compound, symmetry, functional, result, expt.
ordered GeTe₀.₅Se₀.₅, Pm, r2SCAN+rVV10, ρ 5.73 g/cm^3; E_hull (compound itself excluded from the hull) 58 meV per atom; E_coh 3.43 eV per atom; N(EF) 0.00 per eV per atom, -
Rb3Au3As2, R-3m, r2SCAN+rVV10, ρ 7.09 g/cm^3; E_hull (compound itself excluded from the hull) -66 meV per atom; E_coh 3.05 eV per atom, -
ordered Cd₀.₅Zn₀.₅Se, P-4m2, DFT-r2SCAN, ρ 5.44 g/cm^3; E_hull (compound itself excluded from the hull) 15 meV per atom; E_coh 2.69 eV per atom, -
InSbTe2, R-3m, r2SCAN+rVV10, ρ 6.52 g/cm^3; E_hull (compound itself excluded from the hull) 89 meV per atom; E_coh 2.81 eV per atom; N(EF) 0.05 per eV per atom, -
CrCaTeO₆, Cc, r2SCAN+U, ρ 4.65 g/cm^3; E_hull (compound itself excluded from the hull) 20 meV per atom, -
Al₄Fe₅Si, P4/mmm, DFT-r2SCAN, ρ 5.71 g/cm^3; E_hull (compound itself excluded from the hull) 28 meV per atom; E_coh 4.47 eV per atom; N(EF) 0.39 per eV per atom, -
strontium magnesium fluoride, Cmc2₁, DFT-r2SCAN, ρ 3.92 g/cm^3; E_hull (compound itself excluded from the hull) 18 meV per atom; E_coh 5.19 eV per atom, "SrMgF4 (Cmcm): density = 3.9 g/cm³ (X-ray density, X-ray powder diffraction)"
InCu₂BSe₄, I-4, DFT-r2SCAN, ρ 5.73 g/cm^3; E_hull (compound itself excluded from the hull) 51 meV per atom; E_coh 3.66 eV per atom, -
Ti₂MnMgO₆, R3, r2SCAN+U, ρ 4.26 g/cm^3; E_hull (compound itself excluded from the hull) 3 meV per atom, -
In₃S₂, R-3m, r2SCAN+rVV10, ρ 5.58 g/cm^3; E_hull (compound itself excluded from the hull) 64 meV per atom; E_coh 3.32 eV per atom; N(EF) 0.16 per eV per atom, -
α-cadmium chromate, -, r2SCAN+rVV10, ρ 4.52 g/cm^3; E_hull (compound itself excluded from the hull) -97 meV per atom; E_coh 4.46 eV per atom, "density = 4.5 g/cm³ (orthorhombic, 298 K)"
c-indium(III) oxide, -, DFT-r2SCAN, ρ 7.04 g/cm^3; E_hull (compound itself excluded from the hull) -519 meV per atom; E_coh 4.51 eV per atom, "density = 7.2 g/cm³, cohesive energy = 2152 kJ/mol (cubic, atomization energy at 0 K)"